First-principles data

- an O vacancy with added Cl near the interface of amorphous Al2O3 on bixbyite In2O3(001), 0.1 Å into the amorphous Al2O3 from interface 1: HSE06 (remark: one site in one model) total spin moment in charge state +1 0.00 Bohr magnetons, shortest bond distance from the Cl atom, to a neighbouring Al, charge state +1 2.23 angstrom, net atomic charge on the Cl atom from IAO population analysis, charge state +1 -0.06 e
- α-quartz SiO2 [P3221], interstitial O, net spin 0 μB at charge 0 and 1 μB at charge -1: HSE06 + one-dimensional multiphonon theory (remark: a lower electronic state was found; from an extrapolated curve; other routes probably dominate; such values missed their lab check badly, and real capture can be far faster) σn(T = 300 K) for direct multiphonon capture of an electron at a defect of charge 0 1.6e-22 cm², σn(T = 150 K) for direct multiphonon capture of an electron at a defect of charge 0 1e-24 cm², σn(T = 450 K) for direct multiphonon capture of an electron at a defect of charge 0 1.8e-21 cm², electron trapping coefficient at 300 K via direct multiphonon emission, trap charge state 0 prior to capture 2.6e-15 cm³/s, activation energy of the electron capture cross-section near 300 K, charge state 0 0.17 eV
- Cu(111) (clean surface), reaction [CH2O3S]H* + RuO4 → [CH2O3S]ORuO2(OH)* at a full inhibitor layer of methanesulfonic acid (bound by MeSO3H → CH3SO3* + ½ H2; 5.4 per nm²), 1.48 nm² periodic slab, gas held at 10 Pa: transition-state theory on rev-vdW-DF2//r2SCAN+rVV10 (remark: not checked against measurements; an unconfirmed saddle; the adsorbed precursor is ionized, so this holds only at about one per cell; the reference layer relaxed to a lower form; with estimated vibrations) Arrhenius activation energy of the reaction from the adsorbed state at 250 °C 1.43 eV, log10 k_fwd (k_fwd in s⁻¹, adsorbed reactant) at 250 °C -2.3
- β-Si3N4, Va_N-B_Si, charge -1, spin 1/2, on the N site with 3 Si at a mean 1.73 Å, about Cs symmetry, nucleus: N with 3 Si at 1.71 to 1.78 Å, 1.78 Å from the atom with the most spin: PBEsol on HSE06 geometries (remark: this charge is never the stable one) ¹⁴N isotropic hyperfine coupling constant 18.2 MHz, ¹⁴N dipolar HFCC A_dip (A∥ = A_iso + 2A_dip) 1.08 MHz, ¹⁴N nuclear quadrupole coupling constant -2.16 MHz, net spin within the atom's Voronoi cell 0.026 electrons
- O vacancy in the vicinity of the a-InGaZnO4/a-SiO2 interface, at a depth of 1.2 Å in amorphous InGaZnO4 from interface 2, 3-fold coordinated by In: HISS (remark: one site in one model; not converged with the cell's size; an unsure charge correction; the same calculation in HSE06 missed its lab check) effective correlation energy U for defect charge q = -1 -1.04 eV
- Dy-substituted polar orthorhombic HfO2 with Dy on 6.25% of cation sites and 1.56% of the O sites vacant to compensate it, zero stress, one Hf30Dy2O63 special quasirandom structure (SQS): HSE06 on r2SCAN+rVV10 geometries (remark: not checked against measurements; 4f levels left out) calculated E_gap (counting any defect levels) 4.92 eV
- monoclinic HfO2, vanadium dopant on a hafnium site, direction-averaged, q = +1, n_def = 1e20 cm⁻³, carrier-phonon scattering not included: HSE06 (partly with r2SCAN force constants) + T-matrix and Boltzmann transport (remark: the same calculation in r2SCAN missed its lab check on dopants that give free carriers; the defect's scattering is probably a little low; the host's anharmonic force constants fit less well than usual) phonon thermal conductivity at 300 K with mean free paths limited to 20 nm by boundary scattering 4.49 W/(m K), phonon thermal conductivity at 300 K with mean free paths limited to 100 nm by boundary scattering 6.37 W/(m K), phonon thermal conductivity at 300 K with mean free paths limited to 1000 nm by boundary scattering 8.52 W/(m K)
- surface obtained by adsorbing 6.2 HCl per nm² on the bare (111) face of bixbyite-structured Y2O3, 1.94 nm² surface cell: r2SCAN+rVV10 (remark: a rebuilt layer, which a real surface needn't reach) pre-modification mean Bader charge of surface Y that becomes bonded to 1 added Cl 2.20 e, post-modification mean Bader charge of surface Y bound to 1 added Cl 2.24 e, starting mean length of the surviving Y–O back bonds at surface Y to which 1 added Cl will be bonded 2.281 angstrom, average backbond length to O after the modification for surface Y bound to 1 of the added Cl (intact backbonds only) 2.321 angstrom
- GaN(0001)-(2×2)-Ga_ad, clean surface, reaction C3H8(g) → CH(CH3)2* + H* (dissociative adsorption; CH(CH3)2 goes to the Ga rest atom and H to the Ga adatom) at an adatom and the nearest rest atom (bare Ga and bare Ga), 1.05 nm² surface cell: RPBE//r2SCAN+rVV10 (remark: r2SCAN+rVV10 missed its lab check on barriers) ΔE‡ (from the adsorbed state) 1.90 eV, ΔETS with reactants at infinite separation as reference 2.22 eV, energy barrier of the reverse step 1.43 eV, Ea,overall (largest energy increase from any state to a later one) 2.22 eV
- H_i in a melt-quenched a-InGaZnO4 model, dT/dt = -3 K/ps during the quench, model 3 (168 atoms/cell), Fermi level at EC, reservoir ½H2: r2SCAN (remark: a learned potential made the glass; not checked against measurements; the trap may ionise in a larger cell) formation energy at the energetically preferred site for a hydroxyl beside a pair of trapped electrons, net charge -1 0.58 eV
- Si-I, Pt_Si-Al_Si, charge 0, spin 1/2, about C1 symmetry, nucleus: Si with 4 Si at 2.34 to 2.35 Å, 6.12 Å from the atom with the most spin, mean of 2 alike: HSE06 net spin within the atom's Voronoi cell 0.037 electrons, s-orbital spin population in the atom's PAW sphere 0.003 electrons, p-orbital spin population in the atom's PAW sphere 0.014 electrons, Nd↑ − Nd↓ in the atom's PAW sphere 0.002 electrons
- splitting of CH2C(O)CC(C)O* into co-products CH2C(C)O* and CCO* on the (110) face of molybdenum: harmonic transition-state theory on r2SCAN+rVV10//rev-vdW-DF2 (remark: the same calculation in rev-vdW-DF2 missed its lab check on barriers) log10 of the rate constant of the forward reaction in s⁻¹ at 200 °C 5.0, log10 of the rate constant of the forward reaction in s⁻¹ at 300 °C 6.5, log10 of the rate constant of the forward reaction in s⁻¹ at 400 °C 7.6, 300 °C reverse rate constant per site at unit coverages, log10(k/s⁻¹) 2.6
- NiSi(010) (clean surface, Pnma indexing, b = shortest axis), Cl atom (bonded to Ta, and to Ni of the surface; Cl-Ta 2.44 Å, Cl-surface Ni 2.31 Å) of intact adsorbed TaCl5, adsorption density 0.89 nm⁻²: PBEsol ΔSCF on r2SCAN+rVV10 geometries (remark: not checked against measurements; the thin slab distorts; the surface is metastable, as it has a lower form; at best metastable, as a reacted form is lower) core-level shift (CLS) of Cl 2p3/2, after addition of the surface's pre-adsorption work function, with respect to Cl bonded to Ta and 2.27 Å from its heavy neighbour in the free TaCl5 molecule -2.65 eV
- isolated Na adatom on an unsupported 1T-HfS2 monolayer: HSE06 (remark: a shallow level, mostly set by the cell's size; depends on the cell's size; such values missed their lab check) (0/+) thermodynamic transition level above the valence band edge 1.92 eV, (0/+) thermodynamic transition level below the conduction band edge 0.26 eV, vacuum-referenced (+1/0) charge transition level -5.13 eV
- Ni replacing Al at the coincidence heterointerface of NiAl(110) and the Ta-terminated (0001) face of WC-prototype TaN, substituting on the most compressed Al site, one antisite atom per 1.51 nm², matched at 13:20 surface cells, rotated by 16.1°, TaN strained by 1.5% and -0.6%: r2SCAN (remark: not checked against measurements; an idealized interface, with no sites tried inside the TaN) E_seg relative to a substitutional site in bulk NiAl (negative if bound) -0.45 eV
- the gas-phase reaction V(SiMe3)4 → V(SiMe3)3 + SiMe3: a collision-limit estimate on ωB97M-V//PBE0-D3(BJ) (remark: not checked against measurements) log₁₀ of the upper-bound high-pressure-limit rate coefficient in s⁻¹ at 200 °C 0.5, log₁₀ of the upper-bound high-pressure-limit rate coefficient in s⁻¹ at 300 °C 3.8, log₁₀ of the upper-bound high-pressure-limit rate coefficient in s⁻¹ at 400 °C 6.0